First-principles data

Fe4As3 (No. 12) by r2SCAN => first-neighbor distance r(Fe–As) 2.47 Å
CaSn4Te5 (I4/mmm) by r²SCAN+rVV10 => Vzz at the Ca nucleus 0.34 ×10²¹ V/m², EFG asymmetry (Ca) 0.00, Ca NQCC (absolute value) 0.332 MHz, highest ν_NQR(Ca) 0.071 MHz
Ir2MnGa (No. 225) by r2SCAN => L* value 75, CIELAB red-green coordinate a* 2, CIE b* -1, CIELAB chroma 3
CsV2O5 (P21/c) by r²SCAN+U => energy above the ground-state hull 0.0 meV/atom, mass density 3.79 g/cm^3; vs observed: density = 3.87 g/cm³ (monoclinic)
Zr3Pd2Si4 (No. 12) by r2SCAN => bulk modulus K 159 GPa
cesium lead carbonate fluoride (No. 187) by r2SCAN => valence-band hole effective mass within the ab plane 1.1 m_e, m*h,∥c 0.57 m_e
SrCu12 (No. 139) by r2SCAN => interband contribution to ε2 at 0.5 eV 122, interband contribution to ε2 at 0.75 eV 75, interband contribution to ε2 at 1 eV 45, interband contribution to ε2 at 1.25 eV 25, interband contribution to ε2 at 1.5 eV 12, interband contribution to ε2 at 2 eV 11
Cs3Rb2CeF9 (No. 164) by r2SCAN => first-neighbor distance r(Ce–F) 2.16 Å, first-neighbor distance r(Rb–F) 2.67 Å, first-neighbor distance r(Cs–F) 2.87 Å
Y5Te4Se (I4/mmm) by r²SCAN+rVV10 => Vzz at the Se nucleus -7.92 ×10²¹ V/m², EFG asymmetry (Se) 0.00
La2AuSi2 (No. 12) by r2SCAN => ρ × λ (worst axis) 51.7 ×10⁻¹⁶ Ω m²
Ca2InBi5 (No. 65) by r²SCAN+rVV10 => calculated bandgap 0.00 eV
Na2In3GaBr6 (C2/m) by r²SCAN+rVV10 => average Bader volume of Na 9.7 Å³, average Bader volume of In 30.9 Å³, average Bader volume of Ga 24.1 Å³, average Bader volume of Br 39.1 Å³